Calculated properties

formula & symmetry & case & theory & remark & result \\
\hline
Fe3In & No. 221 & - & optB86b-vdW & - & minimum optical phonon frequency ω_min at the Γ point (imaginary modes negative) 131.8 cm^-1 \\
CoRhTa & No. 194 & - & DFT (r2SCAN) & - & minimum optical phonon frequency ω_min at the Γ point (imaginary modes negative) 73.75 cm^-1 \\
BaSrCuAs2 & Cmc21 & +1.5% shear strain between [001] and [010] & DFT (r2SCAN) & doubtful: it relaxed to a cell whose proportions differ from the given one's by over 8% & minimum optical phonon frequency ω_min at the Γ point (imaginary modes negative) 43.12 cm^-1 \\
GaLi2O4Rh & No. 10 & at the lattice parameters of Li2InRhO4 & DFT (r2SCAN) & doubtful: two programs disagree under PBEsol & minimum optical phonon frequency ω_min at the Γ point (imaginary modes negative) -39.70 cm^-1 \\
Ge2PbSi5 & No. 156 & - & hybrid DFT (HSE06) & - & minimum optical phonon frequency ω_min at the Γ point (imaginary modes negative) 38.67 cm^-1 \\
In3GaP3Bi & Pmm2 & - & PET-OMAD-S (machine-learned potential) & metallic, and in good metals electrons carry most of the heat; the lattice part leaves out scattering by electrons, so may be too high & minimum optical phonon frequency ω_min at the Γ point (imaginary modes negative) 31.36 cm^-1; mean phonon thermal conductivity κ_ph at a temperature of 300 K 3.441 W/m·K; orientation-averaged phonon thermal conductivity at 300 K for isotopically pure material 3.465 W/m·K \\
HfPbPd & No. 216 & - & DFT (r2SCAN) & - & minimum optical phonon frequency ω_min at the Γ point (imaginary modes negative) 125.9 cm^-1; mean phonon thermal conductivity κ_ph at a temperature of 300 K 9.675 W/m·K; orientation-averaged phonon thermal conductivity at 300 K for isotopically pure material 9.741 W/m·K \\
triberyllium dinitride & No. 194 & +1.2% biaxial strain parallel to (0001) & DFT-PBEsol & - & minimum optical phonon frequency ω_min at the Γ point (imaginary modes negative) 218.7 cm^-1 \\
rhombohedral indium(II) selenide & - & - & HSE06+D3 & - & minimum optical phonon frequency ω_min at the Γ point (imaginary modes negative) 39.61 cm^-1 \\
CdIr2Nb & No. 123 & - & BEEF-vdW & - & minimum optical phonon frequency ω_min at the Γ point (imaginary modes negative) 70.35 cm^-1 \\
Al3InP3Sb & No. 156 & at the lattice parameters of GaAl3P3Sb & hybrid DFT (HSE06) & - & minimum optical phonon frequency ω_min at the Γ point (imaginary modes negative) 46.18 cm^-1 \\
AgCuIn2Se4 & No. 82 & P = 4 GPa & PET-MAD-S 1.6 (machine-learned potential) & - & minimum optical phonon frequency ω_min at the Γ point (imaginary modes negative) 15.33 cm^-1 \\
Ge2MgPtSr & No. 119 & +1.5% biaxial strain parallel to (001) & PET-MAD-S 1.6 (machine-learned potential) & - & minimum optical phonon frequency ω_min at the Γ point (imaginary modes negative) 54.11 cm^-1 \\
MgYZn4 & No. 71 & - & hybrid DFT (HSE06) & - & minimum optical phonon frequency ω_min at the Γ point (imaginary modes negative) -62.45 cm^-1 \\
ordered Sn0.5Ge0.5O2 & No. 65 & - & DFT (r2SCAN) & - & minimum optical phonon frequency ω_min at the Γ point (imaginary modes negative) 132.5 cm^-1 \\
NbS4W & No. 10 & - & r2SCAN+rVV10 & - & minimum optical phonon frequency ω_min at the Γ point (imaginary modes negative) 74.42 cm^-1 \\